SiH(NMe2)3 adsorbed on θ-TaN(0001), with a full layer of NH in the places of the next N, coverage 1.12 per nm², intact; rev-vdW-DF2 (remark: not checked against measurements; an idealized termination); adsorption energy E_ads (negative = exothermic) -0.60 eV
adsorption of NH₃ on bare hexagonal La₂O₃(0001), coverage 0.83 per nm², intact; RPA@PBEsol//r2SCAN+rVV10 (remark: not checked against measurements); adsorption energy E_ads (negative = exothermic) -0.63 eV
Si(100)-(2×1) surface bearing one NH₂ and one H per Si–Si dimer (all NH₂ on the same side of the row) plus adsorbed atomic fluorine, coverage 0.85 per nm²; rev-vdW-DF2//r2SCAN+rVV10 (remark: not checked against measurements; a bond of the surface opens); adsorption energy E_ads (negative = exothermic) -4.06 eV; adsorption energy per half F₂ molecule consumed, free F₂ as reference -2.88 eV
MoO₂Br₂ adsorbed on the (110) facet of Mo₃Si with Si as the terminating layer; rev-vdW-DF2 (remark: this method missed its lab check); E_ads (negative if bound) -3.38 eV; ΔE_form (ref. Mo(s), HBr(g), H₂O(g), H₂(g)) -4.01 eV
TiF4 adsorbed on Al-terminated Al3Ti(110); rev-vdW-DF2 (remark: this method missed its lab check); E_ads (negative if bound) -2.34 eV; formation energy relative to Ti(s), HF(g) and H₂(g) -8.04 eV
NbCl5 adsorbed on Ru(0001), with a quarter layer of O in hcp hollows (2×2), coverage 0.99 per nm², intact; rev-vdW-DF2 (remark: not checked against measurements); adsorption energy E_ads (negative = exothermic) -2.94 eV
Ni(CH₂CHCH₂)₂ adsorbed on δ-Ni₂Si(100) (b < a < c setting) with Ni termination; RPBE//rev-vdW-DF2 (remark: the same calculation in rev-vdW-DF2 missed its lab check); E_ads (negative if bound) -1.18 eV; formation energy relative to Ni(s), CH₄(g) and H₂(g) 6.58 eV
pyrrole adsorbed on amorphous SiO2 with 4.1 OH per nm², coverage 0.69 per nm², intact; rev-vdW-DF2//r2SCAN+rVV10 (remark: the same calculation in r2SCAN+rVV10 missed its lab check; one small patch, and a learned potential made the glass; the surface is metastable, as it has a lower form); adsorption energy E_ads (negative = exothermic) -0.73 eV
CO on an initially clean (111) surface of CoSi₂, topmost layers Si-Co-Si, coverage 0.91 per nm², intact; RPBE (remark: not checked against measurements); adsorption energy E_ads (negative = exothermic) -1.37 eV
CoCp(CO)2 adsorbed on amorphous Si3N4 with 4.3 NH2 and 4.3 NH per nm², coverage 0.86 per nm², intact; r2SCAN+rVV10 (remark: not checked against measurements; one small patch, and a learned potential made the glass; the surface is metastable, as it has a lower form); adsorption energy E_ads (negative = exothermic) -0.75 eV
HCl on OH/H-terminated Ge(100)-(2×1), one of each per dimer, with the OH groups all on one side of the dimer row, coverage 0.78 per nm², intact; ωB97M-V//r2SCAN+rVV10 (remark: not checked against measurements; at best metastable, as a reacted form is lower in r2SCAN+rVV10); adsorption energy E_ads (negative = exothermic) -0.35 eV
SiMe3F adsorbed on bare Mo(110), coverage 0.89 per nm², intact; rev-vdW-DF2 (remark: the same calculation in r2SCAN+rVV10 missed its lab check; at best metastable, as a reacted form is lower in r2SCAN+rVV10); adsorption energy E_ads (negative = exothermic) -0.54 eV
SiF3CH3 adsorbed on Si-terminated MnP-type RhSi(011) (axes b < a < c); r2SCAN+rVV10//rev-vdW-DF2 (remark: the same calculation in rev-vdW-DF2 missed its lab check); E_ads (negative if bound) -0.39 eV; energy of formation from CH₄(g), SiH₄(g), HF(g) and H₂(g) -4.50 eV
H₂O adsorbed on the Si-terminated (10-11) surface of hexagonal MoSi₂; optB88-vdW//rev-vdW-DF2 (remark: the same calculation in rev-vdW-DF2 missed its lab check); E_ads (negative if bound) -0.38 eV
CH3CHCHC(CH3)O adsorbed on Al/Ni-terminated NiAl(110); RPBE//rev-vdW-DF2 (remark: the same calculation in rev-vdW-DF2 missed its lab check); E_ads (negative if bound) 0.26 eV; E_form (ref. CH₄(g), H₂O(g), H₂(g)) 6.22 eV
atomic Cl adsorbed on Si0.5Ge0.5(100)-(2×1), with one Cl on each dimer atom, coverage 0.82 per nm²; HSE06-D3//r2SCAN+rVV10 (remark: not checked against measurements; distant slab atoms move, so it may depend on the cell's size; one random arrangement of the alloy; a bond of the surface opens); adsorption energy E_ads (negative = exothermic) -1.87 eV; adsorption energy per half Cl₂ molecule consumed, free Cl₂ as reference -0.56 eV
Ti(C6H6)2 adsorbed on Si-terminated C54-TiSi2(111) precovered with 17.6 Si per nm², 1.82 nm² cell; optB88-vdW//rev-vdW-DF2 (remark: the same calculation in rev-vdW-DF2 missed its lab check on clean surfaces; the layer is metastable); E_ads (negative if bound) -1.41 eV; change in adsorbate binding energy from the clean surface (positive = weakened, negative = strengthened) -0.25 eV
H₂O on an otherwise clean Cu(110) surface, coverage 0.93 per nm², intact; vdW-DF2 (remark: the same calculation in r2SCAN+rVV10 missed its lab check); adsorption energy E_ads (negative = exothermic) -0.35 eV
Cl* on Si/Ti-terminated Ti₅Si₃(0001); r2SCAN+rVV10//rev-vdW-DF2 (remark: the same calculation in rev-vdW-DF2 missed its lab check; run without spin, with rev-vdW-DF2's change with spin added; the program warned about an electronic state); E_ads (negative if bound) -5.22 eV; formation energy w.r.t. HCl(g) + H₂(g) -2.96 eV
CH3 adsorbed on Rh(111) precovered with 9.9 CO per nm², 1.01 nm² cell; r2SCAN+rVV10//rev-vdW-DF2 (remark: the same calculation in rev-vdW-DF2 missed its lab check on clean surfaces; the slab's lower magnetic state isn't used); E_ads (negative if bound) -1.64 eV; change in adsorbate binding energy from the clean surface (positive = weakened, negative = strengthened) 0.49 eV
HI adsorbed on bare Co(0001), coverage 1.19 per nm², intact; r2SCAN+rVV10 (remark: this method missed its lab check; at best metastable, as a reacted form is lower in r2SCAN+rVV10); adsorption energy E_ads (negative = exothermic) -0.65 eV
OH adsorbed on chlorinated monoclinic HfO2(-111), with 2.3 terminal Cl and 6.9 bridging Cl per nm², coverage 0.76 per nm², intact; r2SCAN+rVV10 (remark: not checked against measurements; a bond of the surface opens); adsorption energy E_ads (negative = exothermic) -2.03 eV
pyridine adsorbed on a free monolayer of WS2, coverage 0.72 per nm², intact; rev-vdW-DF2//r2SCAN+rVV10 (remark: not checked against measurements); adsorption energy E_ads (negative = exothermic) -0.44 eV
CHF₃ + bare rutile TiO₂(110) system, coverage 0.87 per nm², intact; r2SCAN+rVV10 (remark: not checked against measurements; depends on the slab's thickness); adsorption energy E_ads (negative = exothermic) -0.67 eV